Computed values

Interstitial Cu in monoclinic HfO2 (P21/c) (charge +1) was studied in r²SCAN, where its Cu–O distance (4th nearest O atom) equals 2.44 Å, its Cu–O stretching force constant for the 4th nearest O atom equals 0.4 eV/Å², its Cu–O distance (5th nearest O atom) equals 2.52 Å, its Cu–O stretching force constant for the 5th nearest O atom equals -0.1 eV/Å², its Cu–O distance (6th nearest O atom) equals 2.52 Å and its Cu–O stretching force constant for the 6th nearest O atom equals -0.3 eV/Å².